Be36 C30 Mg2 Ta8 V3 (space group P4/mmm) by r²SCAN -> mass density 6.07 g cm⁻³, decomposition energy (negative if stable) 40 meV per atom, cohesive energy of the solid 5.99 eV atom⁻¹, electronic DOS g(EF) 0.14 per eV per atom